DFT results

When Na2KBO3 (space group Pmmn, #59) is calculated with G0W0 with the Bethe-Salpeter equation (from r2SCAN), the G0W0-BSE energy of the first direct exciton is 5.57 eV and the theoretical exciton binding energy E_b accounted for in the optical band gap is 1.12 eV.